AgAlSi$_2$P$_4$ (I$\bar{4}$2m, No. 121)
functional: HSE06+D3
net magnetic moment μ: 0.0 μ_B/atom

Co$_3$RhSi$_8$ (Pm$\bar{3}$m, No. 221)
functional: DFT (r2SCAN)
net magnetic moment μ: 0.0 μ_B/atom

MnGaO3 (Pmma)
functional: DFT (r2SCAN)
net magnetic moment μ: 0.0 μ_B/atom

PdCdAs (I4/mmm, No. 139)
functional: DFT (r2SCAN)
net magnetic moment μ: 0.0 μ_B/atom

G-phase MnAl$_{12}$
functional: DFT (r2SCAN)
net magnetic moment μ: 0.0 μ_B/atom

Na3BaCa3 (P-6m2)
functional: DFT (r2SCAN)
net magnetic moment μ: 0.0 μ_B/atom

tungsten(IV) selenide (P6$_3$/mmc, No. 194)
functional: HSE06+D3
net magnetic moment μ: 0.0 μ_B/atom

TaCoNiB2 (I-4m2)
functional: DFT (r2SCAN)
net magnetic moment μ: 0.0 μ_B/atom

CuPt-ordered InGaSb$_2$ (R3m, No. 160)
functional: HSEsol
net magnetic moment μ: 0.0 μ_B/atom

LaAgSe$_2$ (P2$_1$/c, No. 14)
functional: DFT (r2SCAN)
net magnetic moment μ: 0.0 μ_B/atom

Ag$_2$HgZn$_2$ (R$\bar{3}$m, No. 166)
functional: r2SCAN+rVV10
net magnetic moment μ: 0.0 μ_B/atom

Cs2Cu2GeTe4 (Ibam)
functional: DFT (r2SCAN)
net magnetic moment μ: 0.0 μ_B/atom

BaLaN4 (C2)
functional: DFT (r2SCAN)
net magnetic moment μ: 0.0 μ_B/atom

Sn5TeS4 (Pnma)
functional: DFT (r2SCAN)
net magnetic moment μ: 0.0 μ_B/atom

Ge$_6$Sb$_3$As (R3m, No. 160)
functional: HSE06+D3
net magnetic moment μ: 0.0 μ_B/atom

MgGa$_{12}$O$_{19}$ (R$\bar{3}$, No. 148)
functional: DFT (r2SCAN)
net magnetic moment μ: 0.0 μ_B/atom

Al$_2$SiO$_5$ (C2/c, No. 15)
functional: hybrid DFT (HSE06)
net magnetic moment μ: 0.0 μ_B/atom

Na$_3$(CN$_2$)(N$_3$) (Cm, No. 8)
functional: DFT (r2SCAN)
net magnetic moment μ: 0.0 μ_B/atom

TaV3O6 (R3)
functional: r2SCAN+U+rVV10
net magnetic moment μ: 0.2 μ_B/atom

KBa$_2$Ag$_3$Te$_6$ (Immm, No. 71)
functional: r2SCAN+rVV10
net magnetic moment μ: 0.0 μ_B/atom

ThTc$_2$H$_6$ (Pnma, No. 62)
functional: hybrid DFT (HSE06)
net magnetic moment μ: 0.0 μ_B/atom

Re$_3$B (Cmcm, No. 63)
functional: DFT (r2SCAN)
net magnetic moment μ: 0.0 μ_B/atom

Al(CO$_3$)F (P$\bar{6}$, No. 174)
functional: r2SCAN+rVV10
net magnetic moment μ: 0.0 μ_B/atom

AgCuO3 (Cc)
functional: hybrid DFT (HSE06)
net magnetic moment μ: 0.0 μ_B/atom